Calculated properties

## SrAuP (space group P63/mmc, #194)
HSE06 results
calculated VBM–CBM gap: 0.00 eV

## Zr2PdIn8 (space group P4/mmm, #123), treated as non-magnetic
r2SCAN results
calculated VBM–CBM gap: 0.00 eV

## SrSb (space group R-3m, #166)
r2SCAN results
calculated VBM–CBM gap: 0.00 eV

## CsLaTiO4 (space group P21/m)
HSE06 results
calculated VBM–CBM gap: 5.37 eV